Calculated properties

formula & symmetry & case & functional & remark & calculated band gap [eV] \\
\hline
AsGa$_3$P$_2$ & Cc, no. 9 & (010)-oriented surface, film thickness 5.8 Å & r2SCAN+D4 & - & 0.64 \\
Br$_2$ClLi$_2$Rb & Imm2, no. 44 & - & HISS+SOC & - & 6.25 \\
GeLa$_2$Pd$_2$ & P4/mbm, no. 127 & (100)-oriented surface, film thickness 11.3 Å & HSE & - & 0.00 \\
BaAl2Ti2O8 & P-3 & (10-11) surface, 4.1 Å film & HSEsol+SOC & - & 5.58 \\
ClLaSe & Pnma, no. 62 & (100)-oriented surface, film thickness 18.8 Å & LDA & - & 1.03 \\
PuOsB4 & Cmmm & - & HISS & not the ground state & 0.00 \\
Au$_5$Pd$_4$ & I4/mmm, no. 139 & (100)-oriented surface, film thickness 4.3 Å & HSE03 & - & 0.00 \\
Hf5VNb2Co4 & I4/mmm & - & HSE12s & - & 0.00 \\